First-principles data

rev-vdW-DF2 gives gaseous Pd(C8H11O2)2 (C8H11O2 has SMILES CC(=O)C1=C([O-])CCCC1) (from the crystal with space group Pbca, 4 formula units per primitive cell) a dipole moment of 0.00 D and an average Pd–O bond length of 1.980 angstrom.
PBEsol gives perovskite SrSnO3 ((001) film at 0% biaxial strain, space group Pnma, pseudocubic axes a ≤ b, single domain at 0 K and fixed strain) (remark: not checked against measurements) a min. principal dielectric constant (static) of 15.8, a second-largest principal static dielectric constant of 17.5 and a static dielectric constant ε<sub>s</sub> (largest principal component) of 18.2.
optB88-vdW//rev-vdW-DF2 predicts that SiCl<sub>3</sub>I* dissociation into SiCl<sub>2</sub>I* and Cl* on the Si-terminated C49-TiSi<sub>2</sub>(021) surface (a < c < b) (remark: the same calculation in rev-vdW-DF2 missed its lab check) has an E<sub>a</sub> from the adsorbed reactant of 0.56 eV and an E<sub>TS</sub> relative to the gas-phase reactant of 0.01 eV.
RPBE//rev-vdW-DF2 predicts that SiClF* → SiCl* + F* on the Si-terminated (10-11) surface of hexagonal MoSi<sub>2</sub> has an E<sub>a</sub> from the adsorbed reactant of 0.39 eV.
rev-vdW-DF2//r2SCAN+rVV10 predicts that Si(111), H-capped at every top Si atom, with F in place of 2.6 H per nm² (simulation cell with a 1.15 nm² cross-section parallel to the surface) (remark: r2SCAN+rVV10 missed its lab check on level shifts) has a change in vacuum level on surface modification, aligned to the potential in the slab interior of 0.60 eV.
ωB97M-V//ωB97X-D3(BJ) predicts that the gas-phase dissociation SiMe3(OH) → SiMe3 + OH (remark: not checked against measurements) has a BDE at 0 K of 5.65 eV.
ωB97M-V//ωB97X-D3(BJ) gives gaseous SbH(NMe2) (name: (dimethylamido)hydridoantimony) (remark: not checked against measurements) an adiabatic electron affinity E<sub>ea</sub> of 1.15 eV.
r2SCAN ΔSCF predicts that a hydroxyl's O at interstitial H (charge -1; with two electrons trapped on metals) in a-In<sub>2</sub>O<sub>3</sub> (remark: a learned potential made the glass; most sites may ionize in a larger cell; some sites aren't minima in HSE06; most sites include a lasting rearrangement of the glass; most sites are probably less stable than at charge +1) has an O 1s XPS BE shift variability between sites (1 SD, n = 16) of 0.25 eV.
HSE06 predicts that near-interface O vacancy in GeO<sub>2</sub>/Ge(001) (layer: amorphous GeO<sub>2</sub>, distance from interface 2: 2.5 Å, bonded atoms: 2 Ge) (remark: one site in one model; this method missed its lab check) has an A<sub>iso</sub>(73Ge) of the atom with the highest spin population, q = +1 of -639.2 MHz.
r2SCAN gives an In atom (bonded to 5 O; 2.74 Å from the defect) at interstitial H (charge -1; as a hydroxyl; nearest metals Ga at 2.3 Å, In at 2.4 Å, In at 2.6 Å, Zn at 2.7 Å and In at 2.7 Å) in amorphous In-Ga-Zn-O (In:Ga:Zn = 4:1:1) (remark: such values missed their lab check, which had only other elements; a learned potential made the glass; metals trap two of the electrons, and in HSE06 such forms are almost never as stable as charge +1) a ¹¹⁵In nuclear quadrupole coupling constant (C_Q) of -202 MHz and a η<sub>Q</sub> of 0.83.
ωB97M-V/SMD//B3LYP-D4 predicts that the aqueous-phase reaction of H<sub>2</sub>F<sub>3</sub>⁻ with Si(SiH<sub>3</sub>)(OH)<sub>2</sub>-SiH<sub>3</sub> (Si cluster model) that breaks the Si-Si bond (plus 3 explicit H2O, etchant conc. 1 M, proceeding associatively) (remark: this method missed its lab check) has a ΔG of the reactant complex vs. separated reactants (25 °C) of 12.5 kJ/mol, a ΔG‡(TS1) relative to separated reactants (Si–F formation + 3 H transfers, 25 °C) of 42.9 kJ/mol, a relative Gibbs energy of the intermediate adduct (25 °C, separated reactants taken as zero) of 30.2 kJ/mol, a TS2 free energy relative to the sum of the isolated reactants (Si-Si breaking, transfer of 4 H, T = 25 °C) of 48.4 kJ/mol and a product-complex free energy at 25 °C, referenced to the free reactants of -121.4 kJ/mol.
HSE06-D3(BJ)//r2SCAN+rVV10 predicts that the reaction BCl2* → BCl* + Cl* (decomposition of an adsorbed fragment; the group's Cl moves to a surface Si atom that is two bonds from its site, and its B atom bonds to a surface Ge atom that is two bonds from its site) at the two atoms of one dimer (Si-BCl2 and Si-Cl) on otherwise clean Si<sub>0.5</sub>Ge<sub>0.5</sub>(001)(2×1) of an unrelaxed epilayer lattice-locked to silicon, −2.0% biaxial strain (cell cross-section 2.36 nm² parallel to the surface) (remark: not checked against measurements; one random arrangement of the alloy) has a ΔE<sub>r</sub> to the product at the lowest-energy site found of -0.17 eV.
optB88-vdW//rev-vdW-DF2 gives the reaction RhCp(CO)* → Rh(CO)* + (Cp)* on Si-terminated MnP-type RhSi(011) (axes b < a < c) (remark: the same calculation in rev-vdW-DF2 missed its lab check; a much lower path may exist; DFT didn't follow the whole path) an E<sub>a</sub> from the adsorbed reactant of 1.23 eV.
HISS gives a-InGaZnO (In:Ga:Zn = 3:2:1) with one O atom replaced by N (nearest neighbors of the original O atom: Ga (1.89 Å), Zn (1.94 Å), In (2.18 Å), In (2.49 Å)) (remark: a learned potential made the glass; not checked against measurements, and a related check on crystals missed; a single hole may be bound too weakly; one site in one model) a transition level ε(+1/0) measured down from the CBM of 1.65 eV, a transition level ε(0/-1) measured down from the CBM of 1.20 eV, a transition level ε(+1/0) measured from the VBM of 1.79 eV and a transition level ε(0/-1) measured from the VBM of 2.23 eV.
r2SCAN-D4//PBE0-D3(BJ) predicts that the gas-phase reaction [HfEt4]2 → 2 HfEt4 (remark: not checked against measurements) has a dissociation enthalpy ΔH at 298 K of 47.9 kJ/mol.
r2SCAN on HSE06 geometries gives a Sn atom occupying a Si lattice site complexed with a C atom occupying an O lattice site (SnSi–CO) in low quartz (SiO<sub>2</sub>) (charge -1, spin 1/2, about C1 symmetry, nucleus: O with 1 Si at 1.58 Å and 1 Sn at 1.96 Å, 3.31 Å from the atom with the most spin) (remark: in a test radical the isotropic part was over 25% off the all-electron value) an a<sub>iso</sub>(¹⁷O) of -10.5 MHz and an anisotropic ¹⁷O hyperfine coupling constant b (A∥ = a + 2b) of -2.33 MHz.
r2SCAN+rVV10 with HSE06 band edges gives a Mg atom occupying an As lattice site (MgAs) in monoclinic As<sub>2</sub>Se<sub>3</sub> (at the 4e position coordinated by 3 Se atoms, mean bond length 2.42 Å, using elemental reservoirs) (remark: not checked against measurements) a formation energy ΔE<sub>f</sub> with the Fermi level at the center of the bandgap of -1.55 eV and a ground-state defect charge for E<sub>F</sub> − E<sub>V</sub> = E<sub>g</sub>/2 of -1 e.
ωB97M-V/SMD//B3LYP-D4 with no outer waters predicts that [Zn(OH)<sub>2</sub>(H<sub>2</sub>O)<sub>3</sub>] in water (distorted trigonal bipyramidal, singlet) has an ε<sub>HOMO</sub> of -9.978 eV, a LUMO energy (may be a diffuse state) of 0.637 eV, an implicit-solvent free energy of solvation of -187.9 kJ/mol and a dipole moment of 10.64 D.
HSE06 on r2SCAN geometries gives an In atom (neighbours O at 2.17, 2.18, 2.20, 2.20, 2.20 and 2.26 Å; nearest metal Zn at 3.16 Å; 5.67 Å from the defect) at an O vacancy holding one H (charge 0; as H on metal; the missing O was bonded to 2 In and 1 Zn; nearest metals Zn at 1.8 Å, In at 2.1 Å, In at 2.3 Å, In at 3.4 Å and Zn at 3.4 Å) in amorphous In-Ga-Zn-O (In:Ga:Zn = 2:1:3) (remark: not checked against measurements; a learned potential made the glass; it may ionize in a larger cell; this method's Ga and In couplings were 30 to 70% too small in two measured radicals; the isotropic part lacks core polarization; this form is never the stable one in HSE06) an isotropic hyperfine constant A<sub>iso</sub> of ¹¹⁵In of 87.0 MHz, a smallest-magnitude principal value of the ¹¹⁵In hyperfine tensor of 84.0 MHz, a second-strongest principal hyperfine coupling to the indium-115 nucleus of 84.0 MHz and a principal hyperfine parameter A<sub>ii</sub> of ¹¹⁵In (largest in magnitude) of 92.0 MHz.
ωB97X-D3(BJ) predicts that gaseous BOCl2 (name: dichlorooxoboron) has a harmonic wavenumber of normal mode 1 of 6 in order of increasing frequency of 250 cm⁻¹, a harmonic wavenumber of normal mode 2 of 6 in order of increasing frequency of 251 cm⁻¹, a harmonic wavenumber of normal mode 3 of 6 in order of increasing frequency of 496 cm⁻¹, a harmonic wavenumber of normal mode 4 of 6 in order of increasing frequency of 564 cm⁻¹, a harmonic wavenumber of normal mode 5 of 6 in order of increasing frequency of 969 cm⁻¹ and a harmonic wavenumber of normal mode 6 of 6 in order of increasing frequency of 1330 cm⁻¹.
LC-ωPBE-D3(BJ)/SMD//B3LYP-D4 with no outer waters gives the aqueous equilibrium [Cu(H2O)6]²⁺ + HS⁻ ⇌ [Cu(HS)(H2O)4]⁺ + 2 H2O (ligand, in any protonation state: sulfide) (remark: the same calculation in ωB97M-V/SMD missed its lab check; the method's mean absolute error on like measurements is 8.8 log units) a log K for binding at 25 °C of 19.7.
LAK on r2SCAN geometries predicts that InGaZnO<sub>4</sub> (space group R3m) doped with 1.4×10²¹ cm⁻³ Ta on 11.1% of the Ga sites (layered Ga/Zn ordering, periodically repeated neutral impurities, r2SCAN lattice of the pure host crystal, spin-orbit coupling not included) (remark: not checked against measurements) has a Fermi level position above the CBM of 1.770 eV.
ωB97M-V//ωB97X-D3(BJ) predicts that Cl⁻ production by DEA to gas-phase RuClBr<sub>2</sub> with RuBr<sub>2</sub> as the neutral fragment (remark: not checked against measurements) has a thermodynamic energy threshold E<sub>thr</sub> at 0 K of -1.20 eV.
a collision-limit estimate on ωB97M(2)//PBE0-D3(BJ) predicts that the gas-phase reaction HfF3(OH) → HfF3 + OH (remark: not checked against measurements) has a log10 of the upper limit to the high-pressure-limit rate constant (s⁻¹) at 200 °C of -43.8, a log10 of the upper limit to the high-pressure-limit rate constant (s⁻¹) at 300 °C of -33.2 and a log10 of the upper limit to the high-pressure-limit rate constant (s⁻¹) at 400 °C of -25.8.
PBE0-D3(BJ)//ωB97X-D3(BJ) gives non-resonant production of the Rh⁺/F⁻ ion pair by electron impact on gaseous RhF (remark: not checked against measurements; an atom's spin-orbit lowering may be too small) a thermodynamic energy threshold E<sub>thr</sub> at 0 K of 8.15 eV.
ωB97M-V/SMD//B3LYP-D4 gives H<sub>3</sub>PO<sub>4</sub>-induced Sn–N bond rupture in the oxidized tin nitride surface model Sn(OH)<sub>3</sub>-NHSn(OH)<sub>3</sub> under aqueous conditions (with 3 extra explicit water molecules and 1 M etchant, route where the new group first attaches to the metal) (remark: this method missed its lab check; no saddle was found, so a constrained structure stands in for it; includes the metal's uptake of water; the metal may hold too few waters; forms with a further bridge, which can be much lower, were left out) a Gibbs energy of the Sn–N cleavage transition state (TS2) at 25 °C measured from the reactants at infinite separation of -58.3 kJ/mol.
scalar-relativistic r2SCAN predicts that an isolated pair of neutral Na and Fe atoms (lowest electronic state found, positive if the Fe end is positive) has a dipole moment at R = 0.15 Å of 0.58 D, a dipole moment at R = 0.2 Å of 1.34 D, a dipole moment at R = 0.25 Å of 1.60 D, a dipole moment at R = 0.3 Å of 1.17 D, a dipole moment at R = 0.35 Å of 3.10 D and a dipole moment at R = 0.4 Å of 2.49 D.
RPBE ΔSCF on r2SCAN+rVV10 geometries gives a Sb atom (bonded to 3 N) of gaseous tris(dimethylamido)antimony (Sb(NMe2)3) (isolated-molecule calculation) (remark: its lab check passed, but lacked some of these elements) a Sb 3d5/2 binding energy shift relative to Sb bonded to 3 H in gas-phase SbH<sub>3</sub> of -0.90 eV.
PW6B95-D3(BJ)//ωB97X-D3(BJ) predicts that the gas-phase reaction Zr(N(CH3)2)4 + HOSiH2OSiH2OH → Zr(OSiH2OSiH2OH)(N(CH3)2)3 + HN(CH3)2 (second reactant: a molecular model of a pair of neighbouring silanols; surface modeled: silica) (remark: not checked against measurements; a species has a lower, rearranged form) has an enthalpy change from reactants to products at 298 K of -117.7 kJ/mol.
rev-vdW-DF2//r2SCAN+rVV10 predicts that HCl adsorbed on fluorinated hexagonal La2O3(0001), with 15.0 F per nm² (coverage 0.83 per nm², reacted: split into Cl (on La) and H (on F), 1 Cl-H bond opened) (remark: not checked against measurements; one of several forms of this termination; the surface is metastable, as it has a lower form; other products may be lower) has a reaction energy for chemisorption from the gas, with reaction at the surface (negative = exothermic) of -0.39 eV.
r2SCAN ΔSCF on HSE06 geometries gives a Si atom (bonded to 1 O at 1.69 Å and 2 Ge at 2.46 to 2.47 Å; 0.0 Å from the defect's centre; at the Si0.75Ge0.25/SiO2 interface at the channel's lower face) at a Si dangling bond (backed by two Ge and one O) (charge -1; at the Si0.75Ge0.25/SiO2 interface at the channel's lower face) in a stack of HfO<sub>2</sub>/SiO<sub>2</sub> gate stack on Si<sub>0.75</sub>Ge<sub>0.25</sub>(001) biaxially strained to Si (remark: atoms' shifts narrowly missed their lab check; one small model of the interface; the alloy is an ordered stand-in; the frozen core made Si's shifts 12% too large in test molecules) a Si 2p core-level shift relative to the same atom in the defect-free structure of -1.46 eV.
r2SCAN gives 4H-SiC (P63mc) doped with 7.6×10²⁰ cm⁻³ B (1.56% of the C sublattice) (dopants: neutral and periodic, site: quasi-cubic, neighbors: 4 Si, lattice: undoped r2SCAN, site symmetry: 3m, SOC: off) (remark: not checked against measurements; another form is close in energy, and other methods may prefer it; its carriers are neither clearly free nor bound; the valence band edge is ill-defined) an energy of the lowest minority-spin VBM-derived level relative to the undoped VBM of -0.208 eV, a minority-spin spectral weight of the lowest VBM sublevel of 40 %, a ΔE on doping, 2nd-lowest split VBM level (minority spin) of 0.254 eV and a spectral weight of the second-lowest minority-spin level derived from the valence-band edge of 59 %.